## Ba2Cd3In (Cm)
r2SCAN results
optical dielectric constant (real part, 633 nm): -5.8
dielectric loss factor ε″ at 633 nm wavelength: 17

## CaRh6Sn3Si (P-6m2)
r2SCAN results
optical dielectric constant (real part, 633 nm): -0.75
dielectric loss factor ε″ at 633 nm wavelength: 19

## Ga4In5 (C2/m, #12)
r2SCAN results
optical dielectric constant (real part, 633 nm): -40
dielectric loss factor ε″ at 633 nm wavelength: 26

## TlCsSb (P-1, #2)
r2SCAN+rVV10 results
optical dielectric constant (real part, 633 nm): 11
dielectric loss factor ε″ at 633 nm wavelength: 5.1

## Zn2Ag2F7 (Fd-3m, #227)
r2SCAN results
optical dielectric constant (real part, 633 nm): 2.1
dielectric loss factor ε″ at 633 nm wavelength: 0.70

## Nb2CuSn (P4/mmm)
r2SCAN results
optical dielectric constant (real part, 633 nm): 0.32
dielectric loss factor ε″ at 633 nm wavelength: 17

## PtInSb (F-43m)
r2SCAN results
optical dielectric constant (real part, 633 nm): 7.9
dielectric loss factor ε″ at 633 nm wavelength: 15

## CoFe2 (Cmcm, #63)
r2SCAN results
optical dielectric constant (real part, 633 nm): -1.1
dielectric loss factor ε″ at 633 nm wavelength: 19